When wurtsalt N₂ZnZr is calculated with r2SCAN, the mass-specific isochoric heat capacity at 298 K is 0.421 J/g·K.

When orthorhombic F₃NbO (space group Aem2, #39) is calculated with r2SCAN+rVV10, the mass-specific isochoric heat capacity at 298 K is 0.597 J/g·K.

When Ba4Bi2O (space group I4mm) is calculated with r2SCAN+rVV10, the mass-specific isochoric heat capacity at 298 K is 0.173 J/g·K.

When triclinic BF₄H₃O (space group P1̄, #2) is calculated with r2SCAN+rVV10, the mass-specific isochoric heat capacity at 298 K is 1.14 J/g·K.

When triclinic CuCdCl₄·4H₂O (space group P1̄, #2) is calculated with r2SCAN+rVV10, the mass-specific isochoric heat capacity at 298 K is 0.705 J/g·K.

When triclinic AuF₅Zn (space group P1̄, #2) is calculated with r2SCAN, the mass-specific isochoric heat capacity at 298 K is 0.412 J/g·K.

We ran r2SCAN+U on Cr2WF8 (space group P-1) and found that its mass-specific isochoric heat capacity at 298 K is 0.526 J/g·K.

We ran r2SCAN on monoclinic AgO₈W₂Y (space group C2/m, #12) and found that its mass-specific isochoric heat capacity at 298 K is 0.328 J/g·K.

We ran r2SCAN+rVV10 on Ba2CaAl2As4 (space group C2/m) and found that its mass-specific isochoric heat capacity at 298 K is 0.315 J/g·K.

We ran r2SCAN+U on BaSrMn2O5 (space group P4/mmm) and found that its mass-specific isochoric heat capacity at 298 K is 0.445 J/g·K.

We ran r2SCAN on trigonal P₂SrZn₂ (space group P3̄m1, #164) and found that its mass-specific isochoric heat capacity at 298 K is 0.412 J/g·K.

We ran r2SCAN+rVV10 on chalcopyrite AgAlTe₂ and found that its mass-specific isochoric heat capacity at 298 K is 0.242 J/g·K.

When scheelite-type BiF₄Li is calculated with r2SCAN, the mass-specific isochoric heat capacity at 298 K is 0.447 J/g·K.

We ran r2SCAN+rVV10 on orthorhombic F₄Ti (space group Pnma, #62) and found that its mass-specific isochoric heat capacity at 298 K is 0.807 J/g·K.

We ran r2SCAN+rVV10 on C2H5CdN3O5S (space group P-1) and found that its mass-specific isochoric heat capacity at 298 K is 0.688 J/g·K.

We ran r2SCAN+rVV10 on tetragonal CdSnTe₄Tl₂ (space group I4̄2m, #121) and found that its mass-specific isochoric heat capacity at 298 K is 0.170 J/g·K.

When trigonal CsHNaP (space group P3m1, #156) is calculated with r2SCAN+rVV10, the mass-specific isochoric heat capacity at 298 K is 0.451 J/g·K.

When orthorhombic CrO₄V (space group Cmcm, #63) is calculated with r2SCAN+U, the mass-specific isochoric heat capacity at 298 K is 0.629 J/g·K.

We ran r2SCAN on triclinic AgC₂MgO₆ (space group P1̄, #2) and found that its mass-specific isochoric heat capacity at 298 K is 0.616 J/g·K.

When X1-O₅SiY₂ is calculated with r2SCAN, the mass-specific isochoric heat capacity at 298 K is 0.503 J/g·K.

When ZrSnSeS3 (space group Pmn21) is calculated with r2SCAN+rVV10, the mass-specific isochoric heat capacity at 298 K is 0.359 J/g·K.

When high-temperature La₂O₆W is calculated with r2SCAN, the mass-specific isochoric heat capacity at 298 K is 0.318 J/g·K.

When rhombohedral CrF₆W (space group R3̄, #148) is calculated with r2SCAN+U, the mass-specific isochoric heat capacity at 298 K is 0.464 J/g·K.

When monoclinic S₃Se₂Sr₆Te (space group C2/m, #12) is calculated with r2SCAN+rVV10, the mass-specific isochoric heat capacity at 298 K is 0.317 J/g·K.

When tetragonal Cu₂O₂S₂Sr₂Zn (space group I4/mmm, #139) is calculated with r2SCAN, the mass-specific isochoric heat capacity at 298 K is 0.440 J/g·K.

When monoclinic La₂S₆ScY (space group P2₁/c, #14) is calculated with r2SCAN, the mass-specific isochoric heat capacity at 298 K is 0.381 J/g·K.

When AgSi2BO6 (space group C2/c) is calculated with r2SCAN, the mass-specific isochoric heat capacity at 298 K is 0.557 J/g·K.

We ran r2SCAN on calcium ferrite-type Al₂MgO₄ (space group Pnma, #62) and found that its mass-specific isochoric heat capacity at 298 K is 0.822 J/g·K.

We ran r2SCAN+U on monoclinic Ba₂CrO₄ (space group P2₁/c, #14) and found that its mass-specific isochoric heat capacity at 298 K is 0.371 J/g·K.

When orthorhombic AsCaMgPSr (space group Cmc2₁, #36) is calculated with r2SCAN+rVV10, the mass-specific isochoric heat capacity at 298 K is 0.449 J/g·K.

When orthorhombic BaMgSb₂Sr (space group Cmc2₁, #36) is calculated with r2SCAN+rVV10, the mass-specific isochoric heat capacity at 298 K is 0.245 J/g·K.

We ran r2SCAN+rVV10 on triclinic Bi₂CaF₁₂ (space group P1̄, #2) and found that its mass-specific isochoric heat capacity at 298 K is 0.460 J/g·K.